Calculated properties

Task: estimate the DFT (r2SCAN) result for MnRh3Al2 (P-3m1) (remark: metallic, and in good metals electrons carry most of the heat).
Answer: ratio of bulk modulus to shear modulus 1.83, longitudinal sound velocity 6.38 km s⁻¹, S-wave velocity VS 3.59 km s⁻¹, average elastic wave velocity vm 3.99 km s⁻¹, Debye temperature TD 500 K and amorphous limit of the lattice thermal conductivity 1.3 W m⁻¹ K⁻¹

Q: What does r2SCAN+rVV10 give for AgBr₆EuFr₂ (Fm3̄m)?
A: The density of states at the Fermi energy including spin-orbit interaction is 0.42 per eV per atom.

Q: What does DFT (r2SCAN) give for Ga₃La₂Pt (Fmmm)?
A: The ρλ product along the least favorable axis is 22.8 ×10⁻¹⁶ Ω m².

Q: What does DFT (r2SCAN) give for Ga₁₂TiY₃ (P4/mmm)?
A: The electron occupation of the 4d subshell per yttrium atom is 2.5, the Y 4d-band center vs. EF (occupied states) is -2.74 eV, the electron occupation of the 3d subshell per titanium atom is 3.0, the Ti 3d-band center vs. EF (occupied states) is -1.91 eV, the electron occupation of the 4s subshell per gallium atom is 1.1 and the Ga 4s-band center vs. EF (occupied states) is -6.22 eV.

Task: estimate the DFT (r2SCAN) result for SrCa2Ti2O7 (P42/mnm).
Answer: conduction-band effective mass 0.72 m_0

Q: What does DFT (r2SCAN) give for CoCrIrW (Pmmm)?
A: The Bader volume averaged over W sites is 14.0 Å³, the Bader volume averaged over Cr sites is 9.6 Å³, the Bader volume averaged over Co sites is 11.2 Å³ and the Bader volume averaged over Ir sites is 17.8 Å³.

Q: What does r2SCAN+U give for FeLi₃Na₂O₄ (Pnnm)?
A: The enthalpy of formation is -1.88 eV per atom.

Q: What does hybrid DFT (HSE06) give for SrCuAs (I41md)?
A: The calculated bandgap is 0.62 eV.

Task: estimate the DFT (r2SCAN) result for Fe₇Pt₆ (R3̄m).
Answer: DOS at EF 0.52 per eV per atom

Task: estimate the DFT (r2SCAN) result for CoCrMn₂N (P4/mmm).
Answer: ε″ (interband, 0.5 eV) 21, ε″ (interband, 0.75 eV) 26, ε″ (interband, 1 eV) 22, ε″ (interband, 1.25 eV) 19, ε″ (interband, 1.5 eV) 19 and ε″ (interband, 2 eV) 18

Q: What does DFT (r2SCAN) give for CaMgSc (P4/nmm) (remark: metallic, and in good metals electrons carry most of the heat)?
A: The ratio of bulk modulus to shear modulus is 1.38, the longitudinal sound velocity is 5.52 km s⁻¹, the S-wave velocity VS is 3.35 km s⁻¹, the average elastic wave velocity vm is 3.70 km s⁻¹, the Debye temperature TD is 357 K and the amorphous limit of the lattice thermal conductivity is 0.71 W m⁻¹ K⁻¹.

Q: What does DFT (r2SCAN) give for GdNi₂Si₂ (I4/mmm) (remark: metallic, and in good metals electrons carry most of the heat)?
A: The ratio of bulk modulus to shear modulus is 1.89, the longitudinal sound velocity is 5.75 km s⁻¹, the S-wave velocity VS is 3.20 km s⁻¹, the average elastic wave velocity vm is 3.56 km s⁻¹, the Debye temperature TD is 430 K and the amorphous limit of the lattice thermal conductivity is 1.1 W m⁻¹ K⁻¹.